First-principles data

According to rev-vdW-DF2, BH2 adsorbed on Mo(110) already carrying 1.7 (CH3)3CN adsorbates per square nanometre (1.75 nm² cell) has a q_ads (Bader) of -0.73 e, a work function shift upon adsorption of -0.02 eV and a harmonic ν_max of the adsorbate of 2255 cm⁻¹.
At the DD-r2SCAN level, Tc on Ga's site in zinc-blende GaP (F-43m) (net spin 1 μB at charge +1 and 0 μB at charge 0) shows a (0/1+) level relative to the valence band maximum of 0.30 eV and a (0/1+) level's depth below the conduction band minimum of 2.06 eV.
At the r2SCAN-D4/SMD//B3LYP-D4 level, the aqueous cleavage of the Si-N bond of SiF3-NHSiH3 (a cluster model of silicon nitride) by water (helped by NH3) (3 further explicit waters, etchant at 1 mol/L, associative path) (remark: this method missed its lab check) shows a Gibbs free energy change from the separated reactants to the product complex at 25 °C of -70.4 kJ/mol.
According to DFT-r2SCAN, an In atom (bonded to 5 O at 2.07 to 2.27 Å) in a-InGaZnO4 (defect-free, quenched sample 6) (remark: such values missed their lab check, which had only other elements; a learned potential made the glass) has a ¹¹⁵In nuclear quadrupole coupling constant (C_Q) of -222 MHz and an asymmetry ηQ of the quadrupole coupling tensor of 0.85.
At the DFT-PBEsol level, rutile TiO2 with 1 Al for Ti and 1 interstitial H in 8 formula units (lowest arrangement found, (110) film at -2% biaxial strain, space group P1, the ideal rutile cell's axes a ≤ b, single domain at 0 K and fixed strain) (remark: the same calculation in r2SCAN+rVV10 missed its lab check; the cell is polar, so this may be a frozen ferroelectric's response; undoped rutile TiO2 comes out much too soft) shows a lowest principal value of the static dielectric constant κ of 42.4, a middle principal value of the diagonalised static permittivity tensor of 48.2 and a static dielectric constant εs (largest principal component) of 72.0.
According to scalar-relativistic Hartree-Fock, an isolated pair of neutral Mg and Xe atoms (lowest electronic state found, relative to the separate atoms) (remark: not checked against measurements) has a two-body interaction energy at 1.1 Å separation of 86.59 eV, a two-body interaction energy at 1.2 Å separation of 62.44 eV, a two-body interaction energy at 1.3 Å separation of 45.93 eV, a two-body interaction energy at 1.4 Å separation of 34.03 eV, a two-body interaction energy at 1.5 Å separation of 25.23 eV and a two-body interaction energy at 1.6 Å separation of 18.68 eV.
According to transition-state theory on r2SCAN-D4//PBE0-D3(BJ), the gas-phase reaction Ge(OiPr)4 + HF → GeF(OiPr)3 + iPrOH (remark: not checked against measurements; the barrier from the reactants' complex may be much higher) has a log10 of the rate per molecule in s⁻¹ at a co-reactant partial pressure of 100 Pa and 200 °C of 1.7, a log10 of the rate per molecule in s⁻¹ at a co-reactant partial pressure of 100 Pa and 300 °C of 1.9 and a log10 of the rate per molecule in s⁻¹ at a co-reactant partial pressure of 100 Pa and 400 °C of 2.0.
At the optB88-vdW//r2SCAN+rVV10 level, pentakis(dimethylamido)tantalum adsorbed on a full inhibitor layer of (dimethylamino)trimethylsilane (bound by SiMe3(NMe2) → SiC5H14N* + ½ H2; 1.9 per nm²), less one molecule per cell, on clean (0001) surface of ruthenium (1.57 nm² cell) (remark: not checked against measurements) shows a molecular ΔE_ads (negative for binding) of -1.56 eV.